Simulation summary

Task: estimate the DFT (r2SCAN) result for polar orthorhombic (Pca21) ZrO2 with Gd on 6.25% of the cation sites, Si on 3.12% of the cation sites and compensating vacancies on 1.56% of the O sites (stress-free, one quasi-random Zr29Gd2SiO63 cell, single domain, axis 1 the long one and 3 along the polarization as counted from fluorite) (remark: not checked against measurements).
Answer: elastic stiffness coefficient c11 (Voigt notation) 309 GPa, elastic stiffness coefficient c22 (Voigt notation) 363 GPa, elastic stiffness coefficient c33 (Voigt notation) 366 GPa, elastic stiffness coefficient c23 (Voigt notation) 123 GPa, elastic stiffness coefficient c13 (Voigt notation) 106 GPa and elastic stiffness coefficient c12 (Voigt notation) 124 GPa

Q: What does DFT (LDA) give for perovskite (BaTiO3)_8 containing 7 substitutional Ca at Ba positions (one quasi-random cell, stress-free, space group Pm, pseudocubic axes a ≤ b ≤ c, single domain at 0 K and fixed strain) (remark: the same calculation in r2SCAN+rVV10 missed its lab check; seems to include a switch that may be irreversible; the cell is polar, so this may be a frozen ferroelectric's response)?
A: The ε_r along a between E = −1 and +1 MV/cm is 289, the dielectric polarisation induced along a by a 1 MV cm⁻¹ field is 25.53 μC/cm² and the ESD at 1 MV/cm along a is 8.69 J/cm³.

Q: What does rev-vdW-DF2 give for a single Al antisite atom on the Ru sublattice, 1.3 Å beneath the Al-terminated (100) surface of RuAl (remark: this method missed its lab check on pure metals)?
A: The Al-for-Ru substitution energy vs. solid aluminum and ruthenium is 1.02 eV and the E_segr from a like site at 4.3 Å depth to this site (negative if exothermic) is 0.85 eV.

Q: What does optB88-vdW//r²SCAN+rVV10 give for the reaction Hacac → C5H7O2* + H* (by C-H scission, with further changes of bonds; Hacac = acetylacetone (enol)) on clean Pt(111) surface (1.07 nm² cell) (remark: r2SCAN+rVV10 missed its lab check on barriers; its electronic state is in doubt)?
A: The E_a from the adsorbed state is 0.84 eV and the apparent activation energy relative to the separated reactants is -0.28 eV.

Q: What does hybrid DFT (HSE06) give for a C dangling bond (backed by three C, a C on a Si site of the top layer) with P in place of the C near the interface of SiO2 on the polar faces of 4H-SiC (model 4) (1.1 Å into the 4H-SiC from interface 1, the Si face, (0001), of 4H-SiC against SiO2) (remark: one site in one model)?
A: The net spin magnetic moment in charge state 0 is 0.00 Bohr magnetons, the shortest bond length of the P atom, to C, charge state 0 is 1.889 Å and the IAO atomic charge of P for the defect in charge state 0 is 0.57 e.

Task: estimate the r²SCAN+rVV10 result for rutile TiO2 with 1 Al for Ti and 1 Ta for Ti in 8 formula units (lowest arrangement found, stress-free, space group Cm) (remark: not checked against measurements).
Answer: greatest distance of any O atom from its ideal site 0.06 Å

Q: What does r²SCAN+rVV10 on rescaled rev-vdW-DF2 geometries give for substitutional Mg at the Ta site 4.0 Å below the Al-terminated Al3Ta(110) surface (remark: the same calculation in rev-vdW-DF2 missed its lab check on pure metals)?
A: The Mg-for-Ta substitution energy vs. solid magnesium and tantalum is 1.93 eV.

Task: estimate the scalar-relativistic CCSD(T) result for an isolated Sc⁰–Se⁰ atom pair (lowest electronic state found, classical scattering by the repulsive part of the potential, by centre-of-mass energy) (remark: not checked against measurements; less sure, as one determinant describes the pair poorly).
Answer: σ_MT(E = 100 eV) 4.00 Å², σ_MT(E = 300 eV) 2.38 Å², σ_MT(E = 1000 eV) 1.17 Å² and σ_MT(E = 3000 eV) 0.578 Å²

Task: estimate the ωB97M-V/SMD//B3LYP-D4 with 12 explicit outer waters plus a DLPNO-CCSD(T) correction found without them result for [Ga(H2O)6]³⁺(aq) + C4H5NO4²⁻(aq) ⇌ [Ga(C4H5NO4)(H2O)3]⁺(aq) + 3 H2O (ligand, in any protonation state: iminodiacetate) (remark: the same calculation in ωB97M-V/SMD missed its lab check; the method's mean absolute error on like measurements is 2.3 log units; a structure keeps a stray imaginary mode).
Answer: decadic logarithm of the complexation constant at 25 °C 21.9

Task: estimate the ωB97X-D3(BJ) result for gaseous SnHEt2⁺ (singlet, cation of: diethylhydridotin).
Answer: center–ligand internuclear distance R(Sn–H) 1.699 Å, center–ligand internuclear distance R(Sn–C) 2.109 Å, C-Sn-C bond angle 124 deg, minimum bond angle θ(C–Sn–H) 118 deg and largest C–Sn–H bond angle 119 deg

Q: What does RPBE ΔSCF on r²SCAN+rVV10 geometries give for a surface Ni atom (bonded to 4 Si, and to C and Ni of the adsorbate; 0.3 Å above the adsorbate-free surface's top heavy atom) beside reacted Ni(CO)4 (split into C3NiO3 (on Ni and Si) and CO (on Ni)) on bare NiSi(010), in the setting Pnma, whose b is the shortest axis (coverage 0.89 per nm²) (remark: its lab check passed, but had no case like this; the thin slab distorts; the surface is metastable, as it has a lower form; other products may be lower)?
A: The nickel 2p3/2 core-electron binding energy shift (ΔCEBE) from the same level in the substrate is -0.19 eV.

Task: estimate the r²SCAN+rVV10 result for the etch step *OH + *OH → *O + H2O(g) (H2O forming from OH and a neighbouring OH; once the site has reacted with 2 HCl) on pristine (101) facet of anatase TiO2 (1.16 nm² cell) (remark: the initial surface may have a lower form).
Answer: change in zero-point energy from initial state to transition state -0.07 eV and zero-point correction to the reaction energy to the separated products -0.07 eV